First-principles data

formula	symmetry	case	theory	volume [Å^3/atom]
monoclinic Ir₂Co₃Si₅	C2/m, No. 12	-1.6% uniaxial strain along [100]	DFT (r2SCAN)	11.9
tetragonal sodium bismuth sulfide	I4₁/amd, No. 141	-0.5% uniaxial strain along [110]	DFT (r2SCAN)	23.2